Relaxed structures from a DFT study of Au on Si's site next to interstitial vanadium (V, which isn't a vacancy) in Si (Fd-3m)

They can include metastable forms and reference structures, such as a clean host or a free molecule. Learned potentials proposed many of the starting structures, and made any amorphous part.

A periodic cell (AuSi255V, charge -1, net moment 3 μB), relaxed in DD-r2SCAN (8.5% exact exchange):
257
Lattice="-10.8755 10.8755 10.8755 10.8755 -10.8755 10.8755 10.8755 10.8755 -10.8755" pbc="T T T"
V 10.852 10.852 -8.133
Si 9.516 6.803 -6.797
Si 6.802 9.516 -6.797
Si 13.62 8.084 -5.365
Si 8.156 8.157 -5.438
Si 8.083 13.621 -5.365
Si 4.086 4.087 -4.085
Si 14.956 4.074 -4.075
Si 6.798 6.799 -4.079
Si 9.516 9.516 -4.083
Si 4.074 14.957 -4.076
Si 12.226 6.759 -4.039
Si 6.758 12.227 -4.039
Si 10.875 2.717 -2.719
Si 16.318 2.718 -2.718
Si 8.164 5.441 -2.722
Si 13.598 5.414 -2.695
Si 5.441 8.165 -2.722
Si 10.876 8.159 -2.715
Si 8.158 10.877 -2.715
Si 5.414 13.598 -2.695
Si 2.717 16.319 -2.718
Si 4.116 1.403 -1.398
Si 9.512 1.36 -1.36
Si 14.956 1.359 -1.359
Si 1.402 4.117 -1.398
Si 6.803 4.087 -1.368
Si 4.086 6.804 -1.368
Si 9.518 6.802 -1.358
Si 1.36 9.513 -1.36
Si 6.801 9.519 -1.358
Si 1.359 14.957 -1.359
Si 12.233 4.065 -1.345
Si 4.064 12.234 -1.345
Si 2.814 2.815 -0.096
Si 5.415 0.015 -0.002
Si 10.872 0.002 0.001
Si 16.317 0.002 0.001
Si 8.152 2.721 -0.002
Si 13.596 2.712 0.007
Si 0.014 5.416 -0.002
Si 10.875 5.438 0.003
Si 5.477 5.477 -0.003
Si 2.72 8.152 -0.002
Si 8.174 8.175 0.003
Si 0.001 10.873 0.001
Si 5.437 10.876 0.003
Si 2.712 13.597 0.007
Si 0.001 16.318 0.001
Au 1.48 1.481 1.238
Si 17.685 1.371 1.348
Si 4.116 4.117 1.316
Si 1.371 17.685 1.348
Si 9.511 -1.357 1.36
Si 14.954 -1.356 1.356
Si 4.065 -1.35 1.379
Si 6.787 1.363 1.356
Si 12.232 1.359 1.36
Si -1.35 4.066 1.379
Si 9.512 4.079 1.359
Si 14.956 4.079 1.36
Si 1.362 6.788 1.356
Si 6.823 6.823 1.357
Si 12.235 6.798 1.36
Si -1.358 9.512 1.36
Si 4.078 9.513 1.359
Si 9.527 9.528 1.362
Si 1.359 12.233 1.36
Si 6.798 12.236 1.36
Si -1.357 14.955 1.356
Si 4.078 14.957 1.36
Si 10.872 -2.717 2.717
Si 16.309 -2.716 2.718
Si 2.704 -0.02 2.739
Si 8.149 0.004 2.715
Si 13.594 0.006 2.714
Si 19.024 0.004 2.715
Si -0.021 2.704 2.739
Si 5.415 2.722 2.705
Si 10.872 2.719 2.717
Si 16.317 2.718 2.717
Si 2.721 5.416 2.705
Si 8.153 5.438 2.72
Si 13.596 5.438 2.72
Si 0.003 8.15 2.715
Si 5.438 8.154 2.72
Si 10.877 8.158 2.722
Si -2.718 10.873 2.717
Si 2.718 10.873 2.717
Si 8.158 10.878 2.722
Si 0.005 13.594 2.714
Si 5.438 13.596 2.72
Si -2.717 16.31 2.718
Si 2.717 16.318 2.717
Si 0.003 19.025 2.715
Si 9.516 -4.08 4.079
Si 14.952 -4.074 4.076
Si 1.464 -1.428 4.147
Si 6.793 -1.358 4.078
Si 12.232 -1.348 4.067
Si 4.065 1.34 4.069
Si 9.511 1.359 4.076
Si 14.954 1.363 4.075
Si -1.428 1.465 4.147
Si 1.339 4.066 4.069
Si 6.785 4.07 4.068
Si 12.234 4.076 4.075
Si -1.359 6.794 4.078
Si 4.069 6.786 4.068
Si 9.515 6.796 4.078
Si -4.081 9.517 4.079
Si 1.358 9.512 4.076
Si 6.795 9.515 4.078
Si -1.349 12.233 4.067
Si 4.076 12.234 4.075
Si -4.074 14.953 4.076
Si 1.362 14.954 4.075
Si 10.874 -5.437 5.441
Si 8.156 -2.716 5.435
Si 13.591 -2.701 5.42
Si 0.003 0.004 5.445
Si 5.44 0.01 5.435
Si 10.872 0.002 5.436
Si 16.309 0.001 5.436
Si 2.723 2.724 5.418
Si 8.15 2.719 5.433
Si 13.594 2.72 5.437
Si 0.009 5.44 5.435
Si 5.436 5.436 5.431
Si 10.876 5.435 5.434
Si -2.717 8.156 5.435
Si 2.718 8.151 5.433
Si 8.159 8.159 5.439
Si -5.438 10.875 5.441
Si 0.002 10.873 5.436
Si 5.434 10.876 5.434
Si -2.702 13.591 5.42
Si 2.72 13.594 5.437
Si 0 16.31 5.436
Si 9.526 -6.806 6.809
Si 6.802 -4.08 6.799
Si 12.237 -4.052 6.771
Si 4.09 -1.355 6.805
Si 9.516 -1.36 6.799
Si 14.952 -1.356 6.793
Si 1.371 1.371 6.785
Si 6.801 1.355 6.801
Si 12.234 1.36 6.796
Si -1.356 4.091 6.805
Si 4.076 4.076 6.79
Si 9.513 4.074 6.791
Si -4.08 6.803 6.799
Si 1.354 6.801 6.801
Si 6.795 6.796 6.792
Si 12.23 6.794 6.793
Si -6.807 9.527 6.809
Si -1.361 9.517 6.799
Si 4.073 9.514 6.791
Si 9.517 9.517 6.801
Si -4.053 12.238 6.771
Si 1.36 12.234 6.796
Si 6.793 12.23 6.793
Si -1.357 14.953 6.793
Si 13.597 -5.398 8.117
Si -5.399 13.597 8.118
Si 10.889 -8.154 8.179
Si 8.163 -5.439 8.158
Si 5.444 -2.721 8.162
Si 10.874 -2.722 8.156
Si 2.717 0.002 8.153
Si 8.16 0.001 8.16
Si 13.592 0 8.157
Si 0.001 2.718 8.153
Si 5.436 2.718 8.151
Si 10.874 2.721 8.156
Si -2.722 5.444 8.162
Si 2.717 5.437 8.151
Si 8.154 5.433 8.15
Si -5.44 8.163 8.158
Si 0 8.161 8.16
Si 5.432 8.155 8.15
Si 10.884 8.16 8.155
Si -8.155 10.89 8.179
Si -2.722 10.875 8.156
Si 2.72 10.875 8.156
Si 8.159 10.885 8.154
Si 6.804 -6.799 9.518
Si 4.081 -4.081 9.52
Si 9.526 -4.09 9.525
Si 1.362 -1.356 9.516
Si 6.803 -1.361 9.521
Si -1.357 1.363 9.516
Si 4.078 1.359 9.513
Si 9.519 1.359 9.518
Si -4.081 4.081 9.52
Si 1.359 4.079 9.513
Si 6.794 4.074 9.513
Si -6.8 6.805 9.518
Si -1.362 6.804 9.521
Si 4.074 6.795 9.513
Si 9.52 6.79 9.504
Si -4.09 9.527 9.525
Si 1.358 9.52 9.518
Si 6.789 9.521 9.504
Si 12.215 9.526 9.529
Si 9.525 12.215 9.529
Si 8.083 8.084 10.849
Si 8.176 -8.152 10.871
Si 5.443 -5.439 10.877
Si 2.72 -2.718 10.876
Si 8.161 -2.725 10.876
Si 0.005 0.006 10.876
Si 5.438 0 10.874
Si -2.719 2.72 10.876
Si 2.712 2.712 10.873
Si 8.157 2.719 10.874
Si -5.439 5.444 10.877
Si -0.001 5.438 10.874
Si 5.414 5.414 10.872
Si -8.152 8.176 10.871
Si -2.725 8.161 10.876
Si 2.718 8.157 10.874
Si 10.855 10.856 10.89
Si 9.447 9.448 12.13
Si 6.793 -4.074 12.24
Si 4.076 -1.356 12.236
Si 1.359 1.359 12.238
Si 6.798 1.359 12.234
Si -1.356 4.076 12.236
Si 4.064 4.065 12.237
Si -4.075 6.794 12.24
Si 1.358 6.798 12.234
Si 6.758 6.759 12.243
Si 8.159 -5.435 13.585
Si 5.434 -2.715 13.594
Si 2.718 0.002 13.597
Si 0.001 2.719 13.597
Si 5.437 2.717 13.595
Si -2.716 5.435 13.594
Si 2.716 5.438 13.595
Si -5.436 8.16 13.585
Si 6.789 -6.785 14.95
Si -6.785 6.79 14.95
Si 4.073 -4.072 14.956
Si 1.358 -1.357 14.959
Si -1.358 1.359 14.959
Si 4.078 1.36 14.958
Si -4.072 4.074 14.956
Si 1.36 4.079 14.958
Si 5.432 -5.431 16.316
Si 2.718 -2.714 16.32
Si 0.003 0.004 16.32
Si -2.715 2.719 16.32
Si 2.72 2.721 16.318
Si -5.432 5.433 16.316
Si 5.44 5.441 16.305
Si 1.362 1.363 17.683

A periodic cell (AuSi255V, charge +1, net moment 1 μB), relaxed in r2SCAN:
257
Lattice="-10.8885 10.8885 10.8885 10.8885 -10.8885 10.8885 10.8885 10.8885 -10.8885" pbc="T T T"
Si 8.171 10.888 -8.166
Si 6.814 9.526 -6.803
Si 12.237 9.526 -6.804
Si 16.325 5.45 -5.448
Si 8.169 8.161 -5.438
Si 13.594 8.165 -5.442
Si 5.46 10.888 -5.44
Si 10.881 10.888 -5.439
Si 9.523 4.075 -4.074
Si 6.81 6.799 -4.076
Si 12.238 6.804 -4.082
Si 4.11 9.536 -4.062
Si 9.524 9.525 -4.076
Si 6.812 12.254 -4.076
Si 4.098 14.983 -4.072
Si 5.436 2.718 -2.716
Si 10.881 2.71 -2.71
Si 2.722 5.438 -2.716
Si 8.164 5.433 -2.711
Si 13.611 5.45 -2.728
Si 5.456 8.158 -2.709
Si 10.882 8.161 -2.713
Si 2.744 10.887 -2.7
Si 8.167 10.888 -2.715
Si 5.452 13.614 -2.714
Si 2.722 16.334 -2.72
Si 6.797 4.073 -1.351
Si 12.238 4.094 -1.372
Si 4.08 6.804 -1.357
Si 9.523 6.797 -1.352
Si 6.811 9.527 -1.352
Si 12.236 9.526 -1.35
Si 1.362 14.969 -1.362
Si 9.507 1.363 -1.335
Si 4.097 12.254 -1.347
Si 13.673 2.773 -0.051
Si 2.706 2.724 -0.001
Si 8.12 2.684 0.038
Si 5.436 5.439 0.005
Si 10.881 5.432 0.013
Si 2.717 8.167 0
Si 8.167 8.162 0.007
Si 13.606 8.166 0.001
Si 0 10.89 -0.001
Si 5.451 10.887 0.01
Si 10.881 10.889 0.008
Si 2.722 13.61 0.002
Si 2.699 19.05 -0.004
Si 12.338 1.417 1.305
Si 6.704 1.344 1.379
Si 1.348 1.362 1.36
Si 17.703 1.363 1.36
Si 4.05 4.099 1.36
Si 9.507 4.058 1.36
Si 14.999 4.104 1.371
Si 1.348 6.816 1.36
Si 6.801 6.8 1.361
Si 12.246 6.803 1.363
Si 4.081 9.527 1.361
Si 9.525 9.526 1.366
Si 1.36 12.249 1.362
Si 6.806 12.253 1.368
Si 4.078 14.974 1.365
Si 1.348 17.686 1.36
Si 2.703 0 2.723
Au 8.164 0 2.723
V 10.914 0 2.722
Si 13.667 0 2.723
Si -0.007 2.727 2.722
Si 5.392 2.731 2.718
Si 16.348 2.726 2.722
Si 10.929 2.761 2.731
Si 8.165 5.439 2.722
Si -2.721 5.451 2.722
Si 2.7 5.457 2.723
Si 13.632 5.466 2.721
Si -0.007 8.174 2.723
Si 5.441 8.163 2.721
Si 10.888 8.165 2.724
Si -2.723 10.888 2.723
Si 2.721 10.888 2.723
Si 8.166 10.888 2.723
Si -0.007 13.603 2.722
Si 5.441 13.614 2.724
Si -2.721 16.326 2.723
Si 2.7 16.32 2.722
Si -0.007 19.05 2.723
Si 9.507 -4.058 4.085
Si 12.338 -1.417 4.14
Si 6.704 -1.344 4.066
Si -1.362 1.364 4.086
Si 4.05 1.367 4.09
Si 9.559 1.423 4.146
Si 14.992 1.376 4.098
Si -4.076 4.09 4.089
Si 1.348 4.091 4.085
Si 6.785 4.079 4.06
Si 12.296 4.102 4.09
Si -1.365 6.813 4.086
Si 4.078 6.803 4.08
Si 9.527 6.801 4.08
Si -4.083 9.534 4.087
Si 1.36 9.528 4.084
Si 6.806 9.524 4.077
Si -1.364 12.245 4.085
Si 4.081 12.25 4.084
Si -4.078 14.963 4.084
Si 1.348 14.961 4.085
Si -1.364 17.687 4.086
Si 4.05 17.678 4.086
Si 10.881 -5.432 5.432
Si 8.12 -2.684 5.407
Si -2.72 2.726 5.449
Si 2.699 2.727 5.449
Si 5.439 5.44 5.442
Si 10.893 5.442 5.436
Si -5.437 5.452 5.448
Si -0.007 5.452 5.448
Si -2.724 8.172 5.448
Si 2.722 8.167 5.443
Si 8.165 8.163 5.439
Si -5.447 10.89 5.448
Si 0 10.887 5.446
Si 5.451 10.89 5.435
Si 10.881 10.888 5.437
Si -2.722 13.604 5.449
Si 2.717 13.61 5.445
Si 13.673 -2.773 5.496
Si 5.392 -0.005 5.454
Si 10.929 0.008 5.484
Si 8.126 2.74 5.463
Si 13.635 2.733 5.455
Si -5.432 16.32 5.453
Si -0.007 16.324 5.45
Si 9.523 -6.797 6.797
Si 6.797 -4.073 6.796
Si 12.238 -4.094 6.817
Si 4.05 -1.363 6.822
Si 9.507 -1.363 6.78
Si 6.785 1.337 6.802
Si 1.348 1.363 6.813
Si 12.296 1.367 6.825
Si -1.361 4.089 6.811
Si 4.077 4.079 6.801
Si 9.538 4.081 6.804
Si -4.081 6.814 6.813
Si 1.362 6.808 6.807
Si 6.807 6.798 6.797
Si 12.251 6.804 6.803
Si -1.361 9.531 6.81
Si 4.097 9.523 6.792
Si 9.524 9.525 6.798
Si -4.087 12.25 6.811
Si 1.358 12.248 6.809
Si 6.811 12.25 6.797
Si -6.808 14.968 6.807
Si 4.08 14.972 6.802
Si 2.744 10.89 8.145
Si 8.164 -5.433 8.156
Si 5.437 -2.718 8.161
Si 10.881 -2.71 8.155
Si 2.7 0 8.18
Si 8.165 0 8.162
Si -0.007 2.726 8.175
Si 5.439 2.719 8.162
Si 10.893 2.714 8.164
Si -2.724 5.449 8.171
Si 2.722 5.442 8.165
Si 8.165 5.44 8.162
Si -5.45 8.169 8.171
Si 0.004 8.175 8.17
Si 5.452 8.163 8.159
Si 10.881 8.163 8.159
Si -2.723 10.889 8.172
Si 8.167 10.889 8.16
Si 5.456 13.619 8.154
Si 6.81 -6.799 9.521
Si 12.238 -6.804 9.527
Si 4.08 -4.08 9.527
Si 9.523 -4.075 9.519
Si 6.801 -1.361 9.523
Si 12.246 -1.359 9.525
Si -1.365 1.363 9.535
Si 4.078 1.357 9.526
Si 9.527 1.357 9.524
Si -4.081 4.09 9.537
Si 1.362 4.085 9.53
Si 6.807 4.074 9.521
Si -6.812 6.81 9.533
Si -1.35 6.807 9.53
Si 4.098 6.794 9.517
Si 9.527 6.8 9.522
Si 1.408 9.521 9.509
Si 6.812 9.523 9.521
Si 12.236 9.526 9.52
Si -4.104 9.551 9.532
Si 4.11 12.24 9.507
Si -6.839 12.251 9.512
Si 0.041 10.88 10.85
Si 8.169 -8.161 10.883
Si 5.456 -5.431 10.88
Si 10.882 -5.436 10.883
Si 8.167 -2.715 10.884
Si 5.441 -0.001 10.886
Si -2.723 2.726 10.895
Si 2.722 2.72 10.889
Si 8.165 2.716 10.885
Si -5.45 5.449 10.892
Si 0.004 5.447 10.897
Si 5.452 5.436 10.886
Si 10.882 5.436 10.885
Si -2.762 8.148 10.871
Si 2.746 8.156 10.878
Si 8.169 8.162 10.885
Si -5.496 10.893 10.88
Si 5.46 10.889 10.885
Si 10.881 10.889 10.884
Si 9.524 -6.799 12.247
Si 6.811 -4.074 12.25
Si 4.081 -1.361 12.249
Si 9.525 -1.356 12.248
Si 6.806 1.355 12.247
Si 4.097 4.069 12.246
Si 9.524 4.076 12.248
Si 1.408 6.786 12.244
Si 6.812 6.798 12.245
Si -6.838 9.521 12.244
Si -1.329 9.466 12.188
Si 4.104 9.513 12.236
Si 9.527 9.525 12.247
Si 1.36 1.361 12.251
Si -1.361 4.087 12.254
Si -4.104 6.809 12.274
Si 5.451 -2.713 13.61
Si 2.721 0 13.611
Si 0 2.723 13.61
Si 5.451 2.713 13.612
Si -2.723 5.449 13.612
Si 2.744 5.423 13.613
Si 0.041 8.127 13.603
Si -5.496 8.157 13.616
Si 5.46 8.162 13.612
Si 4.097 -4.069 14.976
Si 1.36 -1.361 14.971
Si -1.364 1.363 14.967
Si 4.081 1.361 14.973
Si -4.087 4.088 14.972
Si 1.358 4.086 14.97
Si 4.11 6.784 14.963
Si 2.722 -2.72 16.333
Si -2.722 2.727 16.326
Si 2.717 2.723 16.332
Si 4.078 -1.357 17.696
Si 1.348 1.363 17.684
Si 2.7 0 19.043
Si -0.007 2.728 19.047
Si -1.364 1.364 20.41

A periodic cell (AuSi255V, net moment 2 μB), relaxed in r2SCAN:
257
Lattice="-10.8885 10.8885 10.8885 10.8885 -10.8885 10.8885 10.8885 10.8885 -10.8885" pbc="T T T"
Si 9.529 9.537 -9.517
Si 10.889 8.167 -8.165
Si 8.167 10.894 -8.16
Si 9.527 6.806 -6.805
Si 6.807 9.53 -6.803
Si 10.888 5.445 -5.443
Si 8.167 8.167 -5.442
Si 5.445 10.889 -5.444
Si 8.164 13.609 -5.445
Si 4.083 4.08 -4.081
Si 9.525 4.085 -4.082
Si 14.971 4.085 -4.086
Si 6.807 6.804 -4.081
Si 12.248 6.811 -4.086
Si 4.094 9.537 -4.065
Si 9.527 9.532 -4.085
Si 6.804 12.251 -4.081
Si 5.443 2.721 -2.718
Si 10.887 2.722 -2.723
Si 2.725 5.438 -2.714
Si 8.166 5.444 -2.718
Si 13.613 5.452 -2.728
Si 5.449 8.163 -2.714
Si 10.887 8.171 -2.725
Si 2.723 10.895 -2.711
Si 8.165 10.888 -2.721
Si 5.439 13.61 -2.722
Si 9.512 1.376 -1.358
Si 1.359 4.08 -1.355
Si 6.803 4.084 -1.357
Si 12.238 4.1 -1.372
Si 4.083 6.805 -1.355
Si 9.527 6.813 -1.365
Si 1.36 9.528 -1.36
Si 6.807 9.528 -1.355
Si 4.087 12.249 -1.353
Si 6.802 14.968 -1.361
Si 4.076 17.693 -1.361
Si 13.666 2.764 -0.056
Si 0 0.001 0.001
Si 5.433 0.007 -0.002
Si 16.338 0.002 0.001
Si 2.723 2.723 0.004
Si 8.16 2.728 0.011
Si -0.002 5.441 0.006
Si 5.444 5.444 0.007
Si 10.88 5.454 -0.002
Si 2.72 8.168 0.003
Si 8.165 8.164 0.004
Si 5.446 10.889 0.006
Si 10.886 10.887 0.001
Si 2.717 13.611 -0.002
Si 8.164 13.609 0.001
Si 5.435 16.327 -0.003
Si 12.318 1.424 1.292
Si 4.081 -1.361 1.362
Si 6.812 1.343 1.358
Si 1.362 1.36 1.363
Si 17.695 1.363 1.364
Si -1.362 4.081 1.366
Si 4.09 4.076 1.368
Si 9.545 4.075 1.359
Si 14.982 4.101 1.371
Si 1.361 6.803 1.363
Si 6.812 6.797 1.368
Si 12.248 6.806 1.362
Si -1.361 9.529 1.359
Si 4.084 9.526 1.363
Si 9.527 9.525 1.363
Si 1.359 12.249 1.359
Si 6.806 12.249 1.366
Si 4.076 14.968 1.362
Si 1.359 17.692 1.361
Si 5.433 -2.724 2.729
Si 16.338 -2.722 2.725
Si 2.724 0.002 2.725
Si 8.168 -0.005 2.717
V 10.906 -0.019 2.704
Si 13.639 0.002 2.724
Si 0.001 2.721 2.724
Si 5.458 2.719 2.73
Si 10.893 2.72 2.717
Si 16.333 2.722 2.723
Si -2.724 5.445 2.722
Si 2.723 5.444 2.723
Si 8.169 5.429 2.73
Si 13.612 5.454 2.729
Si -0.002 8.167 2.721
Si 5.444 8.164 2.723
Si 10.885 8.163 2.725
Si -2.722 10.89 2.721
Si 2.72 10.89 2.721
Si 8.166 10.887 2.724
Si -0.002 13.61 2.721
Si 5.442 13.611 2.722
Si -2.72 16.332 2.723
Si 2.716 16.33 2.723
Si 9.512 -4.081 4.098
Si 1.362 -1.36 4.083
Si 6.812 -1.364 4.065
Si 12.318 -1.43 4.146
Si -1.36 1.364 4.086
Si 4.087 1.362 4.085
Si 14.968 1.376 4.098
Si -4.084 4.085 4.085
Si 1.362 4.083 4.084
Si 6.772 4.115 4.105
Si 12.252 4.075 4.065
Si -1.362 6.806 4.083
Si 4.061 6.827 4.084
Si 9.525 6.8 4.085
Si -4.082 9.532 4.083
Si 1.35 9.537 4.081
Si 6.805 9.525 4.084
Si 12.247 9.525 4.083
Si 4.081 12.25 4.083
Si 9.524 12.247 4.086
Si -1.365 12.252 4.081
Si -4.078 14.966 4.081
Si 1.356 14.97 4.083
Si 6.802 14.972 4.085
Si 4.074 17.689 4.083
Au 9.412 1.475 4.197
Si 5.443 -5.44 5.444
Si 10.886 -5.446 5.445
Si 2.723 -2.718 5.445
Si 0.001 0.001 5.444
Si 5.458 0.008 5.441
Si 10.893 -0.005 5.442
Si 2.723 2.723 5.445
Si -0.001 5.444 5.442
Si 10.88 5.429 5.441
Si 16.328 5.444 5.444
Si 5.411 5.476 5.445
Si -2.725 8.167 5.443
Si 2.706 8.181 5.443
Si 8.165 8.164 5.445
Si 13.606 8.164 5.445
Si -5.446 10.888 5.445
Si -0.007 10.894 5.443
Si 5.444 10.889 5.442
Si 10.886 10.887 5.444
Si -2.722 13.609 5.446
Si 2.721 13.612 5.443
Si -5.432 16.32 5.45
Si 13.666 -2.778 5.487
Si 8.16 -2.711 5.45
Si 13.599 2.727 5.45
Si 8.065 2.822 5.545
Si 9.525 -6.805 6.808
Si 6.803 -4.079 6.807
Si 12.238 -4.095 6.823
Si 4.09 -1.354 6.798
Si 9.545 -1.364 6.798
Si 12.252 1.343 6.798
Si 1.362 1.361 6.806
Si 6.772 1.382 6.838
Si -1.36 4.077 6.8
Si 4.079 4.086 6.809
Si 9.505 4.115 6.838
Si 14.967 4.084 6.807
Si -4.086 6.804 6.803
Si 1.359 6.806 6.803
Si 6.801 6.808 6.809
Si 12.242 6.797 6.798
Si -1.364 9.53 6.803
Si 4.081 9.529 6.803
Si 9.526 9.525 6.805
Si 6.81 12.247 6.8
Si -4.086 12.251 6.806
Si 1.358 12.252 6.803
Si 10.888 -8.166 8.168
Si 8.166 -5.44 8.167
Si 5.444 -2.716 8.166
Si 10.88 -2.724 8.177
Si 2.723 0 8.166
Si 8.169 0.008 8.152
Si -0.001 2.719 8.166
Si 5.411 2.723 8.199
Si 10.88 2.719 8.152
Si -2.728 5.431 8.154
Si 2.717 5.445 8.167
Si 13.603 5.443 8.166
Si 8.165 5.476 8.199
Si -5.454 8.163 8.161
Si -0.003 8.166 8.16
Si 5.443 8.171 8.167
Si 10.887 8.164 8.166
Si -2.724 10.889 8.165
Si 2.721 10.89 8.16
Si 8.168 10.889 8.166
Si 5.456 13.615 8.154
Si 9.527 -9.527 9.529
Si 6.808 -6.803 9.527
Si 4.083 -4.077 9.527
Si 9.527 -4.088 9.536
Si 1.361 -1.36 9.526
Si 6.812 -1.354 9.52
Si -1.362 1.361 9.529
Si 4.06 1.361 9.55
Si 9.525 1.362 9.522
Si 1.359 4.08 9.529
Si 6.801 4.086 9.531
Si 12.242 4.076 9.52
Si -1.355 6.782 9.505
Si 4.085 6.803 9.525
Si 9.526 6.827 9.549
Si -4.102 9.537 9.516
Si 1.367 9.52 9.522
Si 6.807 9.529 9.529
Si 12.247 9.526 9.526
Si -6.814 12.249 9.523
Si 4.106 12.242 9.505
Si -2.765 8.11 10.832
Si 8.167 -8.165 10.889
Si 5.449 -5.436 10.885
Si 2.72 -2.72 10.89
Si 8.165 -2.718 10.887
Si 5.444 0 10.887
Si 10.885 0.002 10.886
Si 2.706 2.721 10.904
Si 8.165 2.723 10.887
Si -0.003 5.438 10.889
Si 5.443 5.445 10.894
Si 10.887 5.443 10.887
Si -8.17 8.168 10.89
Si 2.725 8.163 10.885
Si 8.167 8.181 10.904
Si -0.003 10.89 10.859
Si 4.084 -1.36 12.249
Si 6.805 1.361 12.248
Si 9.526 4.083 12.248
Si 1.367 6.8 12.243
Si -1.425 9.458 12.181
Si 4.088 9.52 12.243
Si 6.807 -4.077 12.251
Si 1.35 1.359 12.26
Si -1.364 4.081 12.252
Si 4.081 4.08 12.251
Si -4.102 6.794 12.26
Si 6.807 6.806 12.251
Si 5.446 -2.717 13.612
Si 2.72 -0.001 13.612
Si -0.007 2.721 13.617
Si 5.444 2.719 13.611
Si -2.724 5.443 13.612
Si 2.721 5.438 13.613
Si -0.003 8.137 13.613
Si 4.087 -4.075 14.972
Si 4.081 1.361 14.972
Si 1.358 4.081 14.974
Si 4.105 6.782 14.965
Si -2.722 2.723 16.332
Si 2.721 2.721 16.335
Si 4.076 -1.36 17.691
Si 1.356 1.361 17.692
Si 2.716 0.001 19.052
